Calculated properties

amorphous SiO₂ with 4.1 F/nm², etch step (*O)3SiF + Cl(g) → (*O)2SiClF + *O• (Cl• breaking the Si-O back bond, from the Si side), starting geometry around one Si atom: Si-F bond of 1.56 Å, Si-O bonds of 1.61, 1.62 and 1.63 Å, in a cell of 1.45 nm² | r2SCAN+rVV10 (remark: not checked against measurements; one patch of a glass that a learned potential made; one site of one small amorphous model; the surface is metastable, as it has a lower form; without the halogen atom's spin-orbit coupling) | adsorption energy before reaction (negative if bound) -0.37 eV | reaction energy (from the separated reactants to the product) 0.76 eV | reaction energy (from the separated reactants to the product, at the best site found) 0.17 eV
H-terminated Si(100)-(2×1) (one H per dimer atom), etch step (*Si)2(*SiH)Si• + C2F6(g) → (*Si)2(*SiH)SiF + CF3(CF2)(g) (the dangling bond taking F from C2F6), 1.18 nm² supercell | r2SCAN+rVV10 (remark: not checked against measurements) | adsorption energy before reaction (negative if bound) -0.26 eV | reaction energy (from the separated reactants to the separated products) -0.49 eV | reaction energy (from the separated reactants to the adsorbed products, before desorption) -0.73 eV | desorption energy of the gaseous product 0.24 eV